Calculated properties

Within r2SCAN, cubic perovskite BaO3Os is found to have a volume of 13 Å³ per atom.

Within r2SCAN, TlBa2TaO6 (I4/m) is found to have a volume of 15 Å³ per atom.